Calculated properties

compound, case, functional, remark, result
"Ru (0001), bare", "reaction [C8H18O3P]H* + Ru(EtCp)2 → [C8H18O3P]Ru(EtCp)* + EtCpH (Ru(EtCp)2 = bis(ethylcyclopentadienyl)ruthenium) at a full inhibitor layer of octylphosphonic acid (bound by OctPO3H2 → PC8H18O3* + ½ H2; 5.7 per nm²), less one molecule per cell,, 1.57 nm² periodic slab, gas held at 10 Pa", transition-state theory on r2SCAN+rVV10, "not checked against measurements; a higher saddle may lie on the way; an inhibitor lifts off the surface, over an unknown barrier; an unconfirmed saddle; the reference layer relaxed to a lower form; with estimated vibrations", log10 of the prefactor of the reaction from the adsorbed state in s⁻¹ (250 °C) 12.8; log10 of the rate constant of the reaction from the adsorbed state in s⁻¹ (250 °C) -18.9
amorphous SiO2 with 4.1 OH per nm², "reaction O-H* + Ni(dmap)2 → O-Ni(dmap)* + Hdmap (Ni(dmap)2 = bis(1-dimethylamino-2-propoxo)nickel) at a full inhibitor layer of (dimethylamino)trimethylsilane (bound by SiMe3(NMe2) + H* → SiC3H9* + C2H7N; 2.8 per nm²), 1.45 nm² cell, gas at 10 Pa", transition-state theory on r2SCAN+rVV10, "not checked against measurements; crowded by its periodic images; from a constrained structure, not a true saddle; its electronic state is in doubt; one patch of a glass that a learned potential made; the slab has a lower form; with estimated vibrations", log10 of the prefactor of the reaction from the adsorbed state in s⁻¹ (250 °C) 10.3; log10 of the rate constant of the reaction from the adsorbed state in s⁻¹ (250 °C) -16.9
bare TiN(100) slab, "reaction MoF6 → MoF5* + F* at a full inhibitor layer of acetic acid (bound by AcOH → C2H3O2* + ½ H2; 5.6 per nm²), 1.78 nm² periodic slab, gas held at 10 Pa", transition-state theory on r2SCAN+rVV10, "not checked against measurements; each molecule is taken to wait as the bound ion; from a constrained structure, not a true saddle; the adsorbed precursor is ionized, so this holds only at about one per cell; the inhibitors move aside, over an unknown barrier; the top may be a constrained point on the way into the layer; with estimated vibrations", "log10 of the prefactor of the reaction from the adsorbed state in s⁻¹ (400 °C) 10.8; log10 of the rate constant of the reaction from the adsorbed state in s⁻¹ (400 °C) 1.9; log10 of the forward rate per site in s⁻¹, ignoring the reverse reaction (400 °C) 1.8"
"OH-covered m-HfO2(-111) (terminal hydroxyls: 2.3 nm⁻², bridging hydroxyls: 2.3 nm⁻²)", "reaction O-H* + HfCl4 → O-HfCl3* + HCl at a full inhibitor layer of aniline (bound by aniline + OH* → C6H6N* + H2O; 4.6 per nm²), less one molecule per cell,, 1.31 nm² periodic slab, gas held at 10 Pa", transition-state theory on r2SCAN+rVV10, not checked against measurements; with estimated vibrations, log10 of the prefactor of the reaction from the adsorbed state in s⁻¹ (250 °C) 13.1; log10 of the rate constant of the reaction from the adsorbed state in s⁻¹ (250 °C) 4.4
"W (110), bare", "reaction Ta(NtBu)(NMe2)3 → Ta(NtBu)(NMe2)2* + NMe2* (Ta(NtBu)(NMe2)3 = (tert-butylimido)tris(dimethylamido)tantalum) at a full inhibitor layer of aniline (bound by aniline → C6H6N* + ½ H2; 2.7 per nm²), less one molecule per cell,, 1.48 nm² periodic slab, gas held at 10 Pa", transition-state theory on r2SCAN+rVV10, not checked against measurements; its electronic state is in doubt; with estimated vibrations, log10 of the prefactor of the reaction from the adsorbed state in s⁻¹ (250 °C) 9.1; log10 of the rate constant of the reaction from the adsorbed state in s⁻¹ (250 °C) 1.1
amorphous Al2O3 with 7.2 OH/nm², "reaction O-[C3H9Si]* + InCp → O-In* + [C3H9Si]C5H5 (InCp = (cyclopentadienyl)indium) at a full inhibitor layer of (dimethylamino)trimethylsilane (bound by SiMe3(NMe2) + H* → SiC3H9* + C2H7N; 2.7 per nm²), 1.11 nm² periodic slab, gas held at 10 Pa", transition-state theory on r2SCAN+rVV10, not checked against measurements; an unconfirmed saddle; one patch of a glass that a learned potential made; the slab has a lower form; with estimated vibrations, log10 of the prefactor of the reaction from the adsorbed state in s⁻¹ (250 °C) 12.5; log10 of the rate constant of the reaction from the adsorbed state in s⁻¹ (250 °C) -10.5
bare Cu(111), "reaction Ru(tmm)(CO)3 → Ru(CO)3* + tmm* (Ru(tmm)(CO)3 = tricarbonyl(trimethylenemethane)ruthenium) at a full inhibitor layer of p-toluidine (bound by toluidine → C7H8N* + ½ H2; 4.0 per nm²), 1.48 nm² cell, gas at 10 Pa", transition-state theory on r2SCAN+rVV10, "not checked against measurements; a surface atom is drawn up, over an unknown barrier; from a constrained structure, not a true saddle; its electronic state is in doubt; with estimated vibrations", log10 of the prefactor of the reaction from the adsorbed state in s⁻¹ (250 °C) 13.3; log10 of the rate constant of the reaction from the adsorbed state in s⁻¹ (250 °C) -25.3
"hydroxylated ZrO2(-111) in the monoclinic phase, with 4.5 bridging OH/nm²", "reaction O-H* + Ru(EtCp)(dmpd) → O-Ru(dmpd)* + EtCpH (Ru(EtCp)(dmpd) = (2,4-dimethylpentadienyl)(ethylcyclopentadienyl)ruthenium), 1.33 nm² periodic slab, gas held at 10 Pa", transition-state theory on r2SCAN+rVV10, this method missed its lab check on sticking probabilities; crowded by its periodic images, log10 of the prefactor of the reaction from the adsorbed state in s⁻¹ (250 °C) 13.1; log10 of the rate constant of the reaction from the adsorbed state in s⁻¹ (250 °C) -2.2
amorphous MoO3 with 4.1 OH/nm² (model of the native oxide on Mo), "reaction Ru(tmm)(CO)3 → Ru(tmm)(CO)2* + CO (Ru(tmm)(CO)3 = tricarbonyl(trimethylenemethane)ruthenium) at a full inhibitor layer of 3-hexyne (bound by hexyne + H* → C6H11*; 2.7 per nm²), 1.46 nm² periodic slab, gas held at 10 Pa", transition-state theory on r2SCAN+rVV10, not checked against measurements; an unconfirmed saddle; one patch of a glass that a learned potential made; with estimated vibrations, log10 of the prefactor of the reaction from the adsorbed state in s⁻¹ (250 °C) 14.0; log10 of the reverse rate constant in s⁻¹ (250 °C) 9.7
bare Mo(110), "reaction Mo(CO)6 → Mo(CO)5* + CO* at a full inhibitor layer of diethyl sulfide (bound by Et2S → C2H5S* + C2H5*; 2.6 per nm²), 1.54 nm² cell, gas at 10 Pa", transition-state theory on r2SCAN+rVV10, "not checked against measurements; from a constrained structure, not a true saddle; other bonds change too; the inhibitors move aside, over an unknown barrier; the top may be a constrained point on the way into the layer; with estimated vibrations", log10 of the prefactor of the reaction from the adsorbed state in s⁻¹ (250 °C) 9.4; log10 of the rate constant of the reaction from the adsorbed state in s⁻¹ (250 °C) -2.1
amorphous InGaZnO4 with 6.9 OH/nm², "reaction Hf(NEtMe)4 → Hf(NEtMe)3* + NEtMe* (Hf(NEtMe)4 = tetrakis(ethylmethylamido)hafnium), 2.33 nm² periodic slab, gas held at 10 Pa", transition-state theory on r2SCAN+rVV10, this method missed its lab check on sticking probabilities; a higher saddle may lie on the way; a lower path may exist; includes a rearrangement of the surface; one patch of a glass that a learned potential made; the adsorbed molecule has a nearly broken bond; the slab has a lower form; with estimated vibrations, log10 of the prefactor of the reaction from the adsorbed state in s⁻¹ (250 °C) 12.8; log10 of the rate constant of the reaction from the adsorbed state in s⁻¹ (250 °C) 2.2
"model Ru native oxide: disordered RuO2 overlayer on Ru(0001), 3.8 OH per nm²", "reaction O-H* + Mo(NtBu)2(NMe2)2 → O-Mo(NtBu)(NHtBu)(NMe2)2* (Mo(NtBu)2(NMe2)2 = bis(tert-butylimido)bis(dimethylamido)molybdenum), 1.57 nm² periodic slab, gas held at 10 Pa", transition-state theory on r2SCAN+rVV10, this method missed its lab check on sticking probabilities; a structure isn't fully relaxed; includes a change of the surface's moments; its electronic state is in doubt; one patch of a glass that a learned potential made; with estimated vibrations, log10 of the prefactor of the reaction from the adsorbed state in s⁻¹ (250 °C) 12.8; log10 of the rate constant of the reaction from the adsorbed state in s⁻¹ (250 °C) 2.0
bare Rh(111), "reaction HfCl4 → HfCl3* + Cl* at a full inhibitor layer of butanethiol (bound by BuSH → C4H9S* + ½ H2; 7.0 per nm²), less one molecule per cell,, 0.99 nm² cell, gas at 10 Pa", transition-state theory on r2SCAN+rVV10, "not checked against measurements; from a constrained structure, not a true saddle; r2SCAN+rVV10's magnetism here may be an artefact; the inhibitors move aside, over an unknown barrier; the reference layer relaxed to a lower form; the top may be a constrained point on the way into the layer; with estimated vibrations", log10 of the prefactor of the reaction from the adsorbed state in s⁻¹ (250 °C) 12.5; log10 of the rate constant of the reaction from the adsorbed state in s⁻¹ (250 °C) -16.6
bare c-TaN(100) (distorted), "reaction aniline → NHPh* + H* (by N-H scission, with the H going to the surface's N), 1.54 nm² periodic slab, gas held at 10 Pa", transition-state theory on r2SCAN+rVV10, this method missed its lab check on sticking probabilities; a structure isn't fully relaxed; the ideal slab's distortion is peculiar to this cell; with estimated vibrations, log10 of the prefactor of the reaction from the adsorbed state in s⁻¹ (250 °C) 13.8; log10 of the rate constant of the reaction from the adsorbed state in s⁻¹ (250 °C) 1.7